Computed values

r²SCAN gives a substitutional gold impurity at the silicon site in silicon dioxide (SiO2) in P6_322, hexagonal (1 of 12 replaced) a total spin magnetic moment of the cell of 3 Bohr magnetons and a max. atomic spin moment ms of 0.970 Bohr magnetons.
r²SCAN predicts that a neutral lanthanum-site vacancy in La2Ni3P4 in P-4m2, tetragonal (periodic cell with 36 atoms) has an average displacement of first-nearest-neighbor atoms away from the defect site of -0.035 Å and a maximum host-atom displacement of 0.074 Å.
HSE gives a substitutional zirconium impurity at the yttrium site (site 1 of 2) in Y3Sc2InN6 in C2/m, monoclinic (1 of 9 replaced) a ΔE_sub of -0.35 eV.
GGA-PBEsol predicts that a neutral phosphorus-site vacancy (next to 2 Al and 2 In) in In3Al3P2Sb4 in P1, triclinic (24-site supercell, all Δμ = 0 relative to the elemental phases) (remark: doubtful) has an E_form of 2.03 eV.
HSE predicts that Ti3Mo2Pt in P4/mmm has a theoretical bandgap of 0.00 eV.
WC gives a substitutional bismuth impurity at the titanium site in L12 titanium trialuminide in Pm-3m, cubic (1 of 8 replaced) an electronic DOS in a window of about ±0.4 eV centered on the Fermi energy of 0.582 states/eV per atom.
r²SCAN gives BaCaCdAsBi (100) in Cmc2_1, orthorhombic (slab thickness = 4.6 Å) an ionization potential (IP) of 2.97 eV.
GGA-PBEsol gives a neutral Ni-on-Fe antisite in FeRhNi2 in I4/mmm (36-atom cell, from the pure elements) an E_form of 0.28 eV.